Relaxed structures from a DFT study of the gas-phase insertion NbH3Cp2 + SiCl2 → NbH2(SiHCl2)Cp2

They can include metastable forms and fragments. Learned potentials proposed many of the starting structures.

A free molecule (10 C, 2 Cl, 13 H, 1 Nb and 1 Si atoms, singlet), relaxed in ωB97X-D3(BJ):
27
pbc="F F F"
Nb -0.185 -0.178 0.223
C -0.791 -0.095 -2.045
H -0.695 0.83 -2.611
C -1.943 -0.532 -1.326
H -2.885 0.008 -1.236
C -1.657 -1.797 -0.757
H -2.335 -2.401 -0.159
C -0.322 -2.137 -1.102
H 0.202 -3.045 -0.81
C 0.211 -1.095 -1.925
H 1.168 -1.101 -2.444
C 0.454 1.121 2.095
H 1.08 0.691 2.875
C 0.933 1.791 0.926
H 1.969 2.035 0.701
C -0.201 2.173 0.162
H -0.173 2.705 -0.788
C -1.372 1.769 0.871
H -2.401 1.93 0.552
C -0.966 1.134 2.07
H -1.622 0.724 2.835
Cl 3.514 -0.261 1.563
Si 2.266 -0.573 -0.08
H 2.672 -1.911 -0.572
Cl 3.159 0.69 -1.53
H 0.868 -1.316 1.092
H -0.948 -1.161 1.419

The reactants' complex (10 C, 2 Cl, 13 H, 1 Nb and 1 Si atoms, singlet), relaxed in ωB97X-D3(BJ):
27
pbc="F F F"
Nb 0.236 0.209 -0.256
C -1.083 1.287 1.413
H -1.89 0.745 1.905
C 0.255 1.347 1.859
H 0.65 0.872 2.756
C 1.007 2.111 0.923
H 2.069 2.338 0.992
C 0.11 2.574 -0.086
H 0.361 3.233 -0.914
C -1.176 2.049 0.209
H -2.08 2.218 -0.373
C -0.36 -0.684 -2.373
H -0.113 -0.188 -3.309
C -1.551 -0.51 -1.62
H -2.371 0.161 -1.872
C -1.504 -1.396 -0.5
H -2.263 -1.507 0.273
C -0.289 -2.109 -0.561
H 0.053 -2.853 0.155
C 0.441 -1.651 -1.696
H 1.419 -2.011 -2.007
H 1.932 0.22 -0.64
H 1.31 -0.751 0.841
H 0.919 1.034 -1.578
Cl 2.356 -3.26 1.295
Si 1.783 -1.471 2.292
Cl -0.221 -2.008 2.868
